Calculated properties

gaseous tantalum pentaiodide (TaI5), I atom (bonded to Ta; I-Ta 2.65 Å; one of 3 alike), molecule in isolation by all-electron r²SCAN ΔSCF on r²SCAN+rVV10 geometries (remark: its lab check passed, but lacked some of these elements) → I 3d5/2 binding energy minus that of I bonded to H in gaseous HI -1.27 eV